Calculated properties

1. 211 MAX phase Ta2AlC, substitutional Ni impurity at the Al site, 1 out of 8: DFT (PBEsol) density of states within about 0.4 eV of the Fermi level 0.386 states/eV per atom
2. RuSn2 (space group I4/mcm), In substituting for Ru, 1 in 8: DFT (PBEsol) density of states within about 0.4 eV of the Fermi level 0.508 states/eV per atom
3. ordered Hf0.375Zr0.625N (space group P3m1), substitutional Ta impurity at the Zr site (site 2 of 5), 6.67% Ta doping: DFT (PBEsol) density of states within about 0.4 eV of the Fermi level 0.265 states/eV per atom
4. LuFe4B (space group P6/mmm), substitutional P impurity at the B site, 1 out of 6: DFT (PBEsol) density of states within about 0.4 eV of the Fermi level 0.882 states/eV per atom, spin polarisation near the Fermi level -18.73 %, net spin moment of the cell 40.29 μB, largest spin moment on one atom 2.282 μB
5. PtNiAl3 (space group P3m1), substitutional Co impurity at the Pt site (site 2 of 3), 1 out of 12: HSE06 hybrid DFT density of states within about 0.4 eV of the Fermi level 0.191 states/eV per atom
6. Pd4CuGaAs (space group P4/mmm), neutral Ga vacancy defect, periodic cell with 28 atoms: EV93 density of states within about 0.4 eV of the Fermi level 0.284 states/eV per atom
7. La2Pd3TiSn4 (space group C222), In substituting for Sn (site 2 of 3), 1 in 12: HSE06 hybrid DFT density of states within about 0.4 eV of the Fermi level 0.399 states/eV per atom
8. NbW3Al2N6 (space group R3), C substituting for N (site 3 of 4), 16.7% C: HSE06 hybrid DFT density of states within about 0.4 eV of the Fermi level 0.220 states/eV per atom
9. Ru3Rh2Co5 (space group P3m1), Fe substituting for Ru (site 3 of 3), 16.7% Fe: N12 (remark: doubtful) density of states within about 0.4 eV of the Fermi level 1.298 states/eV per atom, spin polarisation near the Fermi level -11.66 %, net spin moment of the cell 12.51 μB, largest spin moment on one atom 2.471 μB
10. Sr2CaAg3 (space group P-3m1): DFT-LDA density of states within about 0.4 eV of the Fermi level 0.703 states/eV per atom
11. Sc3Hf2Sb3 (space group P6_3/mcm), substitutional In impurity at the Sb site, 1 out of 12: DFT (PBEsol) density of states within about 0.4 eV of the Fermi level 0.673 states/eV per atom
12. Ba2Pd4SbBi3 (space group C222), Pt substituting for Pd (site 2 of 3), 1 in 12: HSE06 hybrid DFT density of states within about 0.4 eV of the Fermi level 0.433 states/eV per atom
13. MgScAu2Si2 (space group P-6m2), neutral Au-on-Sc antisite, 24-atom cell: HSE12s density of states within about 0.4 eV of the Fermi level 0.243 states/eV per atom
14. Y2Au3Ga4Al (space group C222): HSE06 hybrid DFT density of states within about 0.4 eV of the Fermi level 0.301 states/eV per atom
15. ZrNbCN (space group P3m1): DFT (PBEsol) density of states within about 0.4 eV of the Fermi level 0.230 states/eV per atom
16. Hf2Nb2C3 (space group P-1), neutral Hf self-interstitial, periodic cell with 35 atoms: rMS-RPBEl density of states within about 0.4 eV of the Fermi level 0.339 states/eV per atom